First-principles data

Within HSE06, S on As's site next to interstitial H in zinc-blende GaAs [F-43m] (charge +1, spin 1/2, about C3v symmetry, nucleus: As with 4 Ga at 2.42 to 2.45 Å, 4.57 Å from the atom with the most spin, mean of 3 alike) (remark: this charge is never the stable one) is found to have a ⁷⁵As NQCC of 8.29 MHz, an electric field gradient asymmetry parameter of 0.66, a N↑ − N↓ in the atom's Voronoi cell of 0.040 electrons, a spin-up minus spin-down s occupation in the atom's PAW sphere of 0.001 electrons, an integrated p spin density inside the atomic PAW sphere of 0.018 electrons and an integrated d spin density inside the atomic PAW sphere of 0.001 electrons.